Relaxed structures from a DFT study of Pd on Ge's site in Ge (Fd-3m)

They can include metastable forms and reference structures, such as a clean host or a free molecule. Learned potentials proposed many of the starting structures, and made any amorphous part.

A periodic cell (Ge215Pd, charge +1, net moment 1 μB), relaxed in HSE06:
216
Lattice="-16.9712 0.0001 0 -0.0001 16.9732 0 0 0 -16.9735" pbc="T T T"
Ge -16.264 0.713 -16.266
Ge -10.603 0.705 -16.264
Ge -4.956 0.713 -16.265
Ge -13.43 3.53 -16.265
Ge -7.782 3.539 -16.264
Ge -2.122 3.531 -16.266
Ge -16.257 6.339 -16.259
Ge -10.609 6.371 -16.267
Ge -4.956 6.353 -16.256
Ge -2.077 9.146 -16.311
Ge -13.442 9.196 -16.27
Ge -7.778 9.196 -16.267
Ge -10.608 12.021 -16.267
Ge -4.943 12.021 -16.27
Ge -16.309 12.07 -16.311
Ge -7.776 14.846 -16.267
Ge -13.43 14.864 -16.256
Ge -2.129 14.877 -16.259
Ge -12.015 2.119 -14.85
Ge -6.37 2.124 -14.85
Ge -3.536 4.942 -14.851
Ge -9.194 4.956 -14.852
Ge -6.362 7.782 -14.856
Ge -14.893 10.611 -14.895
Ge -9.193 10.608 -14.852
Ge -3.493 10.606 -14.895
Ge -12.023 13.435 -14.856
Ge -14.85 16.274 -14.851
Ge -9.191 16.26 -14.852
Ge -0.707 2.122 -14.849
Ge -14.84 4.935 -14.842
Ge -12.025 7.782 -14.85
Ge -0.691 7.756 -14.847
Ge -6.361 13.435 -14.85
Ge -0.724 13.46 -14.847
Ge -3.546 16.282 -14.842
Ge -4.93 9.189 -13.458
Ge -13.456 12.027 -13.458
Ge -13.431 0.71 -13.433
Ge -7.781 0.705 -13.436
Ge -2.122 0.713 -13.432
Ge -16.263 3.53 -13.432
Ge -10.605 3.538 -13.436
Ge -4.955 3.533 -13.433
Ge -13.436 6.365 -13.437
Ge -7.779 6.368 -13.435
Ge -2.131 6.353 -13.431
Ge -16.268 9.196 -13.444
Ge -10.609 9.196 -13.439
Ge -7.777 12.021 -13.439
Ge -2.118 12.021 -13.444
Ge -10.607 14.849 -13.435
Ge -16.254 14.864 -13.431
Ge -4.95 14.852 -13.437
Ge -14.848 2.119 -12.017
Ge -9.193 2.122 -12.023
Ge -3.537 2.124 -12.017
Ge -0.701 4.948 -12.019
Ge -12.02 4.952 -12.021
Ge -6.365 4.953 -12.022
Ge -14.848 7.782 -12.027
Ge -9.194 7.782 -12.023
Ge -3.532 7.782 -12.025
Ge -12.034 10.607 -12.035
Ge -6.352 10.61 -12.035
Ge -0.707 10.608 -12.026
Ge -14.854 13.435 -12.025
Ge -9.192 13.434 -12.023
Ge -3.538 13.435 -12.027
Ge -12.021 16.263 -12.022
Ge -6.366 16.265 -12.021
Ge -0.714 16.269 -12.019
Ge -16.262 0.705 -10.604
Ge -10.607 0.708 -10.608
Ge -4.951 0.705 -10.606
Ge -13.435 3.539 -10.606
Ge -7.779 3.536 -10.608
Ge -2.124 3.539 -10.604
Ge -16.265 6.371 -10.61
Ge -10.606 6.366 -10.607
Ge -4.952 6.368 -10.608
Ge -13.437 9.196 -10.61
Ge -7.773 9.194 -10.614
Ge -2.12 9.196 -10.609
Ge -16.266 12.021 -10.609
Ge -10.613 12.023 -10.614
Ge -4.948 12.021 -10.61
Ge -13.434 14.849 -10.608
Ge -2.121 14.846 -10.61
Ge -7.78 14.851 -10.607
Ge -12.022 2.122 -9.194
Ge -6.364 2.122 -9.194
Ge -0.707 2.122 -9.194
Ge -14.85 4.956 -9.195
Ge -9.193 4.951 -9.194
Ge -3.536 4.956 -9.192
Ge -12.021 7.782 -9.195
Ge -6.365 7.782 -9.193
Ge -0.707 7.782 -9.194
Ge -14.85 10.608 -9.194
Ge -9.193 10.608 -9.194
Ge -3.535 10.608 -9.194
Ge -12.021 13.434 -9.193
Ge -6.365 13.434 -9.195
Ge -0.707 13.435 -9.194
Ge -14.85 16.261 -9.192
Ge -9.193 16.266 -9.194
Ge -3.536 16.26 -9.195
Ge -13.435 0.705 -7.781
Ge -7.779 0.708 -7.78
Ge -2.124 0.705 -7.783
Ge -16.262 3.539 -7.783
Ge -10.607 3.536 -7.78
Ge -4.951 3.538 -7.781
Ge -13.434 6.368 -7.779
Ge -7.78 6.366 -7.78
Ge -2.121 6.371 -7.777
Ge -16.266 9.196 -7.779
Ge -10.613 9.194 -7.774
Ge -4.948 9.196 -7.777
Ge -13.437 12.021 -7.777
Ge -7.773 12.023 -7.774
Ge -2.12 12.021 -7.779
Ge -16.265 14.846 -7.777
Ge -4.952 14.849 -7.779
Ge -10.606 14.851 -7.78
Ge -14.848 2.124 -6.371
Ge -9.193 2.122 -6.365
Ge -3.537 2.119 -6.371
Ge -0.714 4.948 -6.368
Ge -12.021 4.953 -6.366
Ge -6.366 4.952 -6.366
Ge -14.854 7.782 -6.363
Ge -9.192 7.782 -6.365
Ge -3.538 7.782 -6.361
Ge -12.034 10.61 -6.352
Ge -6.352 10.607 -6.352
Ge -0.707 10.608 -6.362
Ge -14.848 13.435 -6.361
Ge -9.194 13.434 -6.365
Ge -3.532 13.435 -6.363
Ge -12.02 16.265 -6.366
Ge -6.365 16.263 -6.366
Ge -0.701 16.269 -6.368
Ge -16.263 0.713 -4.956
Ge -10.605 0.705 -4.951
Ge -4.955 0.71 -4.955
Ge -13.431 3.533 -4.955
Ge -7.781 3.538 -4.951
Ge -2.122 3.53 -4.956
Ge -16.254 6.353 -4.957
Ge -10.607 6.368 -4.952
Ge -4.95 6.365 -4.951
Ge -7.779 14.849 -4.952
Ge -13.436 14.852 -4.951
Ge -2.131 14.864 -4.957
Ge -13.456 9.189 -4.93
Ge -7.777 9.196 -4.949
Ge -2.118 9.196 -4.944
Ge -16.268 12.021 -4.944
Ge -10.609 12.021 -4.949
Ge -4.93 12.027 -4.93
Ge -12.015 2.124 -3.538
Ge -6.37 2.119 -3.538
Ge -0.707 2.122 -3.539
Ge -14.849 4.943 -3.537
Ge -3.546 4.935 -3.546
Ge -9.191 4.956 -3.536
Ge -12.023 7.782 -3.532
Ge -6.36 7.782 -3.538
Ge -0.724 7.757 -3.54
Ge -14.893 10.606 -3.493
Ge -9.193 10.608 -3.535
Ge -3.493 10.611 -3.493
Ge -12.025 13.435 -3.538
Ge -6.362 13.435 -3.532
Ge -0.691 13.46 -3.54
Ge -14.84 16.282 -3.546
Ge -9.195 16.261 -3.536
Ge -3.536 16.274 -3.537
Ge -13.43 0.713 -2.122
Ge -7.782 0.705 -2.124
Ge -2.122 0.713 -2.122
Ge -16.264 3.531 -2.122
Ge -10.603 3.539 -2.124
Ge -4.956 3.53 -2.122
Ge -2.129 6.339 -2.129
Ge -13.43 6.353 -2.131
Ge -7.776 6.371 -2.121
Ge -16.309 9.147 -2.077
Ge -10.608 9.196 -2.12
Ge -4.943 9.196 -2.118
Ge -13.442 12.021 -2.118
Ge -7.778 12.021 -2.12
Ge -2.077 12.07 -2.077
Ge -10.609 14.846 -2.121
Ge -16.257 14.877 -2.129
Ge -4.956 14.864 -2.131
Ge -14.847 2.122 -0.707
Ge -9.193 2.122 -0.707
Ge -3.539 2.122 -0.707
Ge -12.018 4.948 -0.701
Ge -6.368 4.948 -0.713
Ge -0.707 4.941 -0.707
Ge -14.846 7.757 -0.691
Ge -9.193 7.782 -0.707
Ge -3.54 7.756 -0.724
Ge -12.025 10.608 -0.707
Ge -6.361 10.608 -0.707
Pd -0.708 10.608 -0.707
Ge -9.193 13.435 -0.707
Ge -14.846 13.46 -0.724
Ge -3.54 13.46 -0.691
Ge -12.018 16.269 -0.713
Ge -6.368 16.269 -0.701
Ge -0.707 16.275 -0.707

A periodic cell (Ge215Pd, charge +1, net moment 1 μB), relaxed in HSE06:
216
Lattice="-16.9712 0.0001 0 -0.0001 16.9732 0 0 0 -16.9735" pbc="T T T"
Ge -16.265 0.707 -16.268
Ge -10.613 0.702 -16.266
Ge -4.948 0.706 -16.268
Ge -13.437 3.538 -16.268
Ge -7.773 3.542 -16.266
Ge -2.12 3.537 -16.268
Ge -16.267 6.372 -16.268
Ge -10.609 6.367 -16.268
Ge -4.929 6.386 -16.262
Ge -13.442 9.197 -16.268
Ge -7.778 9.195 -16.268
Ge -10.608 12.021 -16.268
Ge -4.943 12.019 -16.268
Ge -13.457 14.831 -16.262
Ge -2.118 14.845 -16.268
Ge -7.777 14.85 -16.268
Ge -2.076 9.24 -16.217
Ge -16.311 11.976 -16.219
Ge -12.021 2.123 -14.855
Ge -6.364 2.121 -14.855
Ge -0.707 2.122 -14.854
Ge -14.848 4.955 -14.854
Ge -9.194 4.95 -14.855
Ge -3.532 4.953 -14.854
Ge -12.025 7.778 -14.854
Ge -6.362 7.784 -14.854
Ge -9.193 10.609 -14.854
Ge -12.023 13.433 -14.854
Ge -6.36 13.439 -14.854
Ge -14.854 16.264 -14.854
Ge -9.192 16.266 -14.855
Ge -3.538 16.262 -14.854
Ge -0.691 7.775 -14.828
Ge -14.846 10.592 -14.829
Ge -3.54 10.625 -14.828
Ge -0.724 13.441 -14.829
Ge -13.434 0.707 -13.44
Ge -7.78 0.709 -13.438
Ge -2.121 0.705 -13.443
Ge -16.265 3.539 -13.443
Ge -10.606 3.535 -13.438
Ge -4.952 3.536 -13.44
Ge -13.435 6.365 -13.437
Ge -7.778 6.363 -13.44
Ge -2.131 6.359 -13.425
Ge -16.256 9.186 -13.411
Ge -10.609 9.195 -13.443
Ge -4.956 9.184 -13.425
Ge -13.43 12.033 -13.425
Ge -7.776 12.022 -13.443
Ge -2.129 12.031 -13.411
Ge -16.255 14.858 -13.425
Ge -10.607 14.853 -13.44
Ge -4.95 14.852 -13.437
Ge -14.85 2.124 -12.029
Ge -9.193 2.122 -12.023
Ge -3.536 2.12 -12.028
Ge -12.02 4.949 -12.024
Ge -6.365 4.95 -12.025
Ge -0.701 4.947 -12.02
Ge -14.84 7.77 -12.007
Ge -9.194 7.78 -12.028
Ge -3.536 7.779 -12.014
Ge -12.018 10.602 -12.02
Ge -6.368 10.615 -12.02
Ge -0.707 10.608 -12.013
Ge -14.849 13.438 -12.014
Ge -9.191 13.437 -12.028
Ge -3.546 13.447 -12.007
Ge -12.021 16.267 -12.025
Ge -6.366 16.268 -12.024
Ge -0.714 16.269 -12.02
Ge -16.262 0.711 -10.611
Ge -10.607 0.708 -10.608
Ge -4.951 0.709 -10.611
Ge -13.435 3.534 -10.611
Ge -7.779 3.536 -10.608
Ge -2.124 3.532 -10.611
Ge -16.263 6.36 -10.602
Ge -10.605 6.364 -10.611
Ge -4.955 6.36 -10.605
Ge -13.43 9.193 -10.602
Ge -7.783 9.192 -10.611
Ge -2.122 9.194 -10.603
Ge -16.264 12.023 -10.603
Ge -10.603 12.025 -10.611
Ge -4.956 12.024 -10.602
Ge -13.431 14.857 -10.605
Ge -7.781 14.853 -10.611
Ge -2.122 14.857 -10.602
Ge -12.022 2.122 -9.194
Ge -6.364 2.122 -9.194
Ge -0.707 2.122 -9.194
Ge -14.848 4.945 -9.191
Ge -3.537 4.945 -9.196
Ge -9.193 4.951 -9.194
Ge -12.015 7.778 -9.191
Ge -6.37 7.778 -9.196
Ge -0.707 7.776 -9.194
Ge -14.847 10.609 -9.194
Ge -9.193 10.608 -9.194
Ge -3.539 10.608 -9.194
Ge -12.015 13.439 -9.197
Ge -6.37 13.439 -9.191
Ge -0.707 13.44 -9.194
Ge -14.848 16.272 -9.197
Ge -9.193 16.266 -9.194
Ge -3.537 16.272 -9.191
Ge -13.435 0.709 -7.777
Ge -7.779 0.708 -7.78
Ge -2.124 0.711 -7.777
Ge -16.262 3.532 -7.777
Ge -10.607 3.536 -7.78
Ge -4.951 3.534 -7.777
Ge -13.431 6.36 -7.782
Ge -7.78 6.364 -7.777
Ge -2.122 6.359 -7.786
Ge -16.264 9.194 -7.785
Ge -10.603 9.192 -7.777
Ge -4.956 9.193 -7.786
Ge -13.43 12.024 -7.786
Ge -7.782 12.025 -7.777
Ge -2.122 12.023 -7.785
Ge -16.263 14.858 -7.786
Ge -10.605 14.853 -7.777
Ge -4.955 14.857 -7.782
Ge -14.85 2.12 -6.359
Ge -9.193 2.122 -6.365
Ge -3.535 2.124 -6.359
Ge -12.02 4.95 -6.362
Ge -6.365 4.949 -6.364
Ge -0.713 4.947 -6.368
Ge -14.849 7.779 -6.373
Ge -9.191 7.78 -6.359
Ge -3.546 7.77 -6.381
Ge -12.018 10.615 -6.368
Ge -6.368 10.602 -6.368
Ge -0.707 10.609 -6.374
Ge -14.84 13.447 -6.381
Ge -9.194 13.437 -6.359
Ge -3.536 13.438 -6.373
Ge -12.02 16.268 -6.364
Ge -6.365 16.267 -6.362
Ge -0.701 16.27 -6.368
Ge -16.254 6.359 -4.963
Ge -4.95 6.365 -4.951
Ge -13.429 9.184 -4.963
Ge -2.129 9.186 -4.977
Ge -16.256 12.031 -4.977
Ge -4.956 12.033 -4.962
Ge -13.436 14.852 -4.951
Ge -2.131 14.858 -4.963
Ge -16.265 0.705 -4.945
Ge -10.606 0.709 -4.949
Ge -4.952 0.707 -4.947
Ge -13.434 3.536 -4.948
Ge -7.779 3.535 -4.949
Ge -2.121 3.539 -4.945
Ge -10.607 6.363 -4.947
Ge -7.776 9.195 -4.945
Ge -10.609 12.022 -4.945
Ge -7.779 14.854 -4.947
Ge -0.724 7.775 -3.559
Ge -14.845 10.625 -3.56
Ge -3.54 10.592 -3.559
Ge -0.69 13.442 -3.56
Ge -12.021 2.121 -3.533
Ge -6.364 2.123 -3.533
Ge -0.707 2.122 -3.533
Ge -14.854 4.953 -3.534
Ge -9.191 4.951 -3.533
Ge -3.537 4.955 -3.533
Ge -12.023 7.784 -3.534
Ge -6.36 7.778 -3.533
Ge -9.193 10.608 -3.533
Ge -12.025 13.439 -3.534
Ge -6.362 13.433 -3.534
Ge -14.848 16.262 -3.534
Ge -9.194 16.266 -3.533
Ge -3.532 16.264 -3.534
Ge -16.308 9.239 -2.17
Ge -2.077 11.979 -2.17
Ge -13.437 0.705 -2.119
Ge -7.773 0.702 -2.121
Ge -2.12 0.707 -2.119
Ge -16.265 3.537 -2.119
Ge -10.612 3.542 -2.121
Ge -4.948 3.538 -2.119
Ge -13.456 6.386 -2.126
Ge -7.776 6.367 -2.119
Ge -2.118 6.372 -2.119
Ge -10.607 9.195 -2.119
Ge -4.943 9.198 -2.119
Ge -13.442 12.019 -2.12
Ge -7.778 12.022 -2.119
Ge -16.268 14.845 -2.12
Ge -10.609 14.85 -2.119
Ge -4.93 14.831 -2.126
Ge -14.85 2.122 -0.707
Ge -9.193 2.122 -0.707
Ge -3.535 2.122 -0.707
Ge -12.034 4.963 -0.705
Ge -6.351 4.964 -0.708
Ge -0.707 4.954 -0.707
Ge -14.893 7.823 -0.71
Ge -9.193 7.78 -0.707
Ge -3.491 7.824 -0.704
Ge -12.025 10.608 -0.707
Ge -6.361 10.609 -0.707
Pd -0.708 10.608 -0.709
Ge -14.894 13.393 -0.705
Ge -9.193 13.437 -0.707
Ge -3.492 13.394 -0.709
Ge -12.034 16.253 -0.709
Ge -6.352 16.254 -0.705
Ge -0.707 16.263 -0.707

A periodic cell (Ge215Pd), relaxed in HSE06:
216
Lattice="-16.9712 0.0001 0 -0.0001 16.9732 0 0 0 -16.9735" pbc="T T T"
Ge -2.245 9.302 -16.372
Ge -16.141 11.916 -16.372
Ge -16.269 0.701 -16.269
Ge -10.611 0.72 -16.263
Ge -4.937 0.7 -16.267
Ge -13.449 3.544 -16.267
Ge -7.775 3.524 -16.263
Ge -2.117 3.543 -16.269
Ge -4.98 6.35 -16.258
Ge -16.269 6.399 -16.277
Ge -10.594 6.351 -16.262
Ge -7.787 9.192 -16.263
Ge -10.598 12.025 -16.263
Ge -2.116 14.818 -16.277
Ge -13.406 14.867 -16.258
Ge -7.792 14.866 -16.262
Ge -13.386 9.177 -16.248
Ge -4.999 12.04 -16.248
Ge -0.74 7.883 -14.954
Ge -0.675 13.334 -14.954
Ge -12.036 2.126 -14.851
Ge -6.349 2.118 -14.851
Ge -0.707 2.122 -14.854
Ge -14.863 4.969 -14.856
Ge -3.533 4.96 -14.857
Ge -3.522 16.248 -14.856
Ge -14.853 16.257 -14.857
Ge -9.186 4.936 -14.847
Ge -11.989 7.763 -14.835
Ge -6.38 7.774 -14.846
Ge -14.789 10.597 -14.838
Ge -9.193 10.608 -14.844
Ge -3.597 10.62 -14.838
Ge -12.005 13.443 -14.846
Ge -6.396 13.454 -14.835
Ge -9.199 16.281 -14.847
Ge -2.116 6.416 -13.488
Ge -16.269 9.205 -13.47
Ge -2.116 12.012 -13.47
Ge -16.27 14.801 -13.487
Ge -13.446 0.705 -13.436
Ge -7.772 0.712 -13.435
Ge -2.117 0.7 -13.442
Ge -16.268 3.544 -13.442
Ge -10.614 3.532 -13.435
Ge -4.94 3.539 -13.436
Ge -13.436 6.366 -13.438
Ge -7.784 6.356 -13.428
Ge -10.594 9.191 -13.422
Ge -4.98 9.186 -13.421
Ge -13.406 12.03 -13.421
Ge -7.792 12.026 -13.422
Ge -10.602 14.861 -13.428
Ge -4.949 14.851 -13.438
Ge -14.857 2.125 -12.023
Ge -9.193 2.122 -12.023
Ge -3.529 2.119 -12.023
Ge -12.026 4.949 -12.021
Ge -6.358 4.948 -12.02
Ge -0.713 4.978 -12.05
Ge -14.863 7.784 -12.041
Ge -9.186 7.775 -12.008
Ge -3.533 7.786 -12.031
Ge -12.01 10.603 -12.01
Ge -6.375 10.614 -12.01
Ge -0.707 10.608 -12.038
Ge -14.853 13.431 -12.031
Ge -9.199 13.442 -12.008
Ge -3.522 13.433 -12.04
Ge -0.702 16.239 -12.05
Ge -12.028 16.269 -12.02
Ge -6.36 16.268 -12.021
Ge -16.268 0.697 -10.619
Ge -10.607 0.707 -10.608
Ge -4.946 0.709 -10.606
Ge -13.439 3.535 -10.606
Ge -7.778 3.536 -10.608
Ge -2.118 3.547 -10.619
Ge -16.268 6.37 -10.615
Ge -10.614 6.364 -10.604
Ge -4.94 6.364 -10.61
Ge -13.449 9.195 -10.615
Ge -7.775 9.191 -10.595
Ge -2.117 9.197 -10.614
Ge -16.269 12.02 -10.614
Ge -10.611 12.026 -10.595
Ge -4.937 12.022 -10.615
Ge -2.118 14.847 -10.615
Ge -13.446 14.853 -10.61
Ge -7.772 14.853 -10.604
Ge -12.022 2.122 -9.193
Ge -6.364 2.122 -9.193
Ge -0.707 2.122 -9.193
Ge -14.857 4.952 -9.196
Ge -9.193 4.951 -9.193
Ge -3.529 4.952 -9.19
Ge -12.036 7.78 -9.198
Ge -6.349 7.78 -9.189
Ge -0.707 7.782 -9.193
Ge -14.857 10.609 -9.193
Ge -9.193 10.608 -9.193
Ge -3.528 10.608 -9.193
Ge -12.036 13.437 -9.189
Ge -6.349 13.437 -9.198
Ge -0.707 13.435 -9.193
Ge -14.857 16.265 -9.19
Ge -9.193 16.266 -9.193
Ge -3.529 16.265 -9.196
Ge -13.439 0.709 -7.781
Ge -7.778 0.707 -7.779
Ge -2.118 0.697 -7.768
Ge -16.268 3.547 -7.768
Ge -10.607 3.536 -7.779
Ge -4.946 3.534 -7.781
Ge -13.446 6.364 -7.777
Ge -7.772 6.364 -7.783
Ge -2.118 6.37 -7.771
Ge -16.269 9.197 -7.773
Ge -10.611 9.191 -7.792
Ge -4.937 9.195 -7.771
Ge -13.449 12.022 -7.771
Ge -7.775 12.026 -7.792
Ge -2.117 12.02 -7.773
Ge -16.268 14.847 -7.771
Ge -10.614 14.853 -7.783
Ge -4.94 14.853 -7.777
Ge -14.857 2.119 -6.364
Ge -9.193 2.122 -6.364
Ge -3.529 2.125 -6.364
Ge -12.028 4.948 -6.367
Ge -6.36 4.949 -6.366
Ge -14.852 7.786 -6.356
Ge -9.199 7.775 -6.379
Ge -12.01 10.614 -6.377
Ge -6.375 10.603 -6.377
Ge -9.186 13.442 -6.379
Ge -3.533 13.431 -6.356
Ge -12.026 16.268 -6.366
Ge -6.358 16.269 -6.367
Ge -0.702 4.978 -6.337
Ge -3.522 7.784 -6.346
Ge -0.707 10.608 -6.349
Ge -14.863 13.433 -6.346
Ge -0.713 16.239 -6.337
Ge -10.614 0.712 -4.951
Ge -4.94 0.705 -4.951
Ge -13.446 3.539 -4.951
Ge -7.772 3.532 -4.951
Ge -10.602 6.356 -4.959
Ge -13.405 9.186 -4.966
Ge -7.792 9.191 -4.965
Ge -10.594 12.026 -4.965
Ge -4.98 12.03 -4.966
Ge -7.784 14.861 -4.959
Ge -16.268 0.7 -4.945
Ge -2.117 3.544 -4.945
Ge -16.27 6.416 -4.899
Ge -4.949 6.366 -4.949
Ge -2.116 9.205 -4.916
Ge -16.269 12.012 -4.916
Ge -2.116 14.801 -4.899
Ge -13.436 14.851 -4.949
Ge -6.396 7.763 -3.552
Ge -11.989 13.454 -3.552
Ge -12.036 2.118 -3.536
Ge -6.349 2.126 -3.536
Ge -0.707 2.122 -3.533
Ge -9.199 4.936 -3.54
Ge -14.852 4.96 -3.529
Ge -3.522 4.969 -3.531
Ge -12.005 7.774 -3.541
Ge -14.789 10.62 -3.549
Ge -9.193 10.608 -3.543
Ge -3.596 10.597 -3.549
Ge -6.38 13.443 -3.541
Ge -14.864 16.248 -3.531
Ge -9.186 16.281 -3.54
Ge -3.533 16.257 -3.529
Ge -0.675 7.883 -3.433
Ge -0.74 13.334 -3.432
Ge -13.449 0.7 -2.12
Ge -7.775 0.72 -2.124
Ge -2.117 0.701 -2.118
Ge -16.269 3.543 -2.118
Ge -10.611 3.524 -2.124
Ge -4.936 3.544 -2.12
Ge -13.405 6.349 -2.129
Ge -7.792 6.351 -2.124
Ge -2.116 6.399 -2.11
Ge -10.598 9.192 -2.124
Ge -4.999 9.177 -2.139
Ge -13.386 12.04 -2.139
Ge -7.787 12.025 -2.124
Ge -16.27 14.818 -2.11
Ge -10.594 14.866 -2.124
Ge -4.98 14.867 -2.129
Ge -16.139 9.301 -2.015
Ge -2.246 11.916 -2.014
Ge -14.857 2.122 -0.707
Ge -9.193 2.122 -0.707
Ge -3.528 2.122 -0.707
Ge -12.01 4.938 -0.701
Ge -6.375 4.938 -0.712
Ge -0.707 4.967 -0.707
Ge -14.789 7.767 -0.695
Ge -9.193 7.773 -0.707
Ge -3.596 7.767 -0.718
Ge -12.005 10.608 -0.707
Ge -6.381 10.609 -0.707
Pd -0.707 10.608 -0.707
Ge -9.193 13.444 -0.707
Ge -14.79 13.45 -0.718
Ge -3.596 13.45 -0.695
Ge -12.01 16.279 -0.712
Ge -6.375 16.279 -0.701
Ge -0.707 16.25 -0.707
